Simulation summary

Compound & Symmetry & Functional & Result \\
\hline
Mg3RuPd2In3 & P-62m & r2SCAN & ε″ (interband, 0.5 eV) 128; ε″ (interband, 0.75 eV) 68; ε″ (interband, 1 eV) 39; ε″ (interband, 1.25 eV) 24; ε″ (interband, 1.5 eV) 21; ε″ (interband, 2 eV) 15 \\
BaMg9In2 & I41/amd & r2SCAN & Ba 5p orbital occupancy per atom 6.0; E$_{F}$-referenced center of mass of the occupied Ba 5p partial DOS -14.24 eV; In 5s orbital occupancy per atom 1.7; E$_{F}$-referenced center of mass of the occupied In 5s partial DOS -6.01 eV; In 5p orbital occupancy per atom 3.9; E$_{F}$-referenced center of mass of the occupied In 5p partial DOS -2.52 eV \\
tetragonal HfRh$_{5}$In$_{4}$ & P4/mmm, tetragonal & r2SCAN & resistivity–mean free path product along the worst axis 44.3 ×10⁻¹⁶ Ω m² \\
monoclinic MgTa$_{2}$Co$_{3}$Sb$_{3}$ & Cc, monoclinic & HSE06 & calculated direct band gap 1.54 eV; calculated band gap with SOC 1.46 eV; calculated minimum vertical band gap in the presence of SOC 1.53 eV \\
rhombohedral Na$_{4}$Sc$_{3}$TcO$_{8}$ & R$\bar{3}$m, rhombohedral & r2SCAN & average Na Bader charge 0.86 e; average Sc Bader charge 2.04 e; average Tc Bader charge 1.61 e; average O Bader charge -1.40 e \\
orthorhombic La$_{7}$Ru$_{2}$Ag$_{2}$ & Cmmm, orthorhombic & r2SCAN & L* 77; colour parameter a* -1; b* value 3; colour coordinate C* (CIELAB) 3 \\
orthorhombic RbSbB$_{2}$O$_{6}$ & Pmn2$_{1}$, orthorhombic & r²SCAN shifted to the HSE06 gap & refractive index along the a axis at 589 nm 1.67; RI at 589 nm (along b) 1.63; n (E ∥ c, λ = 589 nm) 1.67 \\
trigonal Rh$_{2}$Se$_{3}$ & P$\bar{3}$1c, trigonal & r2SCAN & ε′(633 nm) 3.9; absorptive part ε$_{2}$ of the complex permittivity for 633 nm light 18 \\
tetragonal ZrTaSn & P4/nmm, tetragonal & r2SCAN & ratio of absorption cross-section to particle volume for a small sphere suspended in water at wavelengths of 400 to 700 nm 13 μm²/μm³; ratio of absorption cross-section to particle volume for a small sphere suspended in water at wavelengths of 700 to 1350 nm 5.6 μm²/μm³ \\
tetragonal La$_{5}$Au$_{4}$Ga & P4/mmm, tetragonal & r2SCAN & cell volume per atom 26.9 A^3/atom \\
Y6Si2SbTe3 & C2/m & r²SCAN+rVV10 & optical reflectivity R at 450 nm 33 %; optical reflectivity R at 550 nm 35 %; optical reflectivity R at 633 nm 38 %; optical reflectivity R at 650 nm 38 % \\
tetragonal Sc$_{3}$Cu$_{2}$Au & P4/mmm, tetragonal & r2SCAN & DOS at E$_{F}$ with SOC 0.65 per eV per atom \\